DFT results

gas-phase dissociative ionization e⁻ + W(tBu)F5 → WF5 + tBu⁺ + 2 e⁻ / ωB97M-V//ωB97X-D3(BJ) (remark: not checked against measurements) / thermochemical threshold energy at 0 K: 8.28 eV
β-Si₃N₄(0001) passivated by 6.0 NH₂ and 6.0 NH per nm², etch step (*N)2(*NH)SiF + H2O(g) → (*N)(*NH)SiF(OH) + *NH (H2O breaking the Si-N back bond (to *N)), cell area 1.50 nm² / r2SCAN+rVV10 (remark: not checked against measurements) / adsorption energy before reaction (negative if bound): -0.44 eV / reaction energy (from the separated reactants to the product): 0.29 eV / reaction energy (from the separated reactants to the product, at the best site found): -0.17 eV
AlHCl2 adsorbed on Al/Sc-terminated Al3Sc(111) / rev-vdW-DF2 (remark: this method missed its lab check) / adsorption energy (negative if bound): -1.71 eV / formation energy (against Al(s), HCl(g) and H2(g)): -3.37 eV
a-InGaZnO₄ (low density, 5.24 g/cc), O atom (bonded to 1 In and 2 Zn; to 1 In, 1 Ga and 2 Zn without the defect; 2.93 Å from the defect) at interstitial H (charge -1; as H on metal; nearest metals Ga at 1.5 Å, Zn at 2.7 Å, Ga at 2.8 Å, Ga at 3.0 Å and In at 3.0 Å) / r2SCAN meta-GGA (remark: not checked against measurements; a learned potential made the glass; usually not the lowest form at this charge; without the cell's charged background, about 0.2 eV higher per unit of positive charge; with the core hole its sign may differ) / initial-state O 1s binding-energy shift (relative to its element's mean in the defect-free film): -0.36 eV / initial-state O 1s binding-energy shift (relative to the same atom without the defect): -0.09 eV
amorphous In-Ga-Zn oxide (In:Ga:Zn = 5:1:3), In atom (with a share of the trapped electrons; neighbours O at 2.12, 2.27, 2.29, 2.34 and 2.36 Å; nearest metal Zn at 2.84 Å; 2.01 Å from the defect) at an O vacancy (charge 0; the missing O was bonded to 3 In; nearest metals In at 2.0 Å, Zn at 2.2 Å, In at 2.4 Å, In at 2.5 Å and In at 2.9 Å) / r2SCAN meta-GGA (remark: a learned potential made the glass; the structure isn't a minimum in HSE06; it may ionize in a larger cell) / gain of s electrons in the atom's sphere (relative to the same atom without the defect): 0.09
gas-phase oxidative addition of H₂O to Rh(CH₂CHCH₂)(CO)₂ to form RhH(CH₂CHCH₂)(OH)(CO)₂ / transition-state theory with Eckart tunneling on r2SCAN-D4//ωB97X-D3(BJ) (remark: the same calculation in ωB97M-V missed its lab check on rates; may be far slower at low pressure) / log10 of the rate constant in cm³ molecule⁻¹ s⁻¹ (100 °C, high-pressure limit): -33.8 / log10 of the rate constant in cm³ molecule⁻¹ s⁻¹ (200 °C, high-pressure limit): -29.5 / log10 of the rate constant in cm³ molecule⁻¹ s⁻¹ (300 °C, high-pressure limit): -26.7 / log10 of the rate constant in cm³ molecule⁻¹ s⁻¹ (400 °C, high-pressure limit): -24.6
Ni2ScAl [Fm-3m], (001) top surface, current along [110], single crystal with fully diffuse surfaces / r2SCAN + a Boltzmann size-effect model (remark: not checked against measurements; its bulk resistivity comes from a calculation that missed its lab check) / square-wire resistivity at 295 K (5 nm wide): 35.1 μΩ cm / square-wire resistivity at 295 K (10 nm wide): 23.7 μΩ cm / square-wire resistivity at 295 K (20 nm wide): 18.2 μΩ cm
gas-phase reaction WCl5(OiPr) → WCl5 + OiPr / a collision-limit estimate on ωB97M-V//PBE0-D3(BJ) (remark: not checked against measurements; unsure, as CCSD(T) disagrees; spin-orbit coupling is treated only roughly) / log10 of an upper bound on the high-pressure rate constant in s⁻¹ (200 °C): -9.3 / log10 of an upper bound on the high-pressure rate constant in s⁻¹ (300 °C): -4.3 / log10 of an upper bound on the high-pressure rate constant in s⁻¹ (400 °C): -0.9
the reaction CH3C(CH)C(CH2)CH3* + O* → CH3C(CH)C(CH)CH3* + OH* on Ru(10-11) / rev-vdW-DF2 (remark: this method missed its lab check) / activation barrier from the separately adsorbed reactants: 1.29 eV
wurtzite Al₀.₇₅Sc₀.₂₅N alloyed with B at 8.33% of the cation sites, (0001) epitaxial film, +2% biaxial strain, alloy modeled by one Al₃₂Sc₁₂B₄N₄₈ SQS, polarization reversal of 48 formula units along the lowest path found without constraints / DFT-LDA (remark: not checked against measurements) / switching barrier: 38.4 meV per formula unit
Ga(NCO) → Ga + NCO (gas phase) / ωB97M-V//ωB97X-D3(BJ) (remark: not checked against measurements) / bond dissociation energy at 0 K: 4.60 eV
Cl-for-O substitution in amorphous In-Ga oxide with 2 In to every 1 Ga, at an O site originally bonded to Ga at 1.85 Å, In at 2.17 Å, In at 2.18 Å, Ga at 2.23 Å, Fermi level at the conduction band minimum, against ½Cl2 and ½O2 / r2SCAN meta-GGA (remark: a learned potential made the glass; not checked against measurements; one site in one model) / formation energy (charge +1): 1.84 eV